DFT results

With DFT-r2SCAN, we obtain for a neutral Pt vacancy (site 2 of 2) in Ta5RhPt4 [P4/mmm] (40-atom cell) a N(E) within ~0.4 eV of E_F of 0.632 states/eV per atom.